Computed values

Li2O (Fm-3m), at 5 GPa by DFT-PBEsol → calculated minimum direct band gap 5.739 eV
galena (PbS) (Fm-3m), +3.6% biaxial strain in the (001) plane by DFT-PBEsol → minimum optical phonon frequency ω_min at the Γ point (imaginary modes negative) -62.60 1/cm
tetragonal TiNbTaAl₅ (P4/mmm) by PET-MAD-S 1.6 (machine-learned potential) → isotropic shear modulus μ (Hill approximation) 51.68 GPa, Young's modulus (Voigt–Reuss–Hill average) 135.7 GPa, elastic modulus C11 154.1 GPa, elastic modulus C12 131.2 GPa, elastic modulus C13 82.46 GPa, elastic modulus C33 188.0 GPa
trigonal Pb₂HgTe₃ (P3̄m1) by PET-OMAD-S (machine-learned potential) → minimum optical phonon frequency ω_min at the Γ point (imaginary modes negative) 38.86 1/cm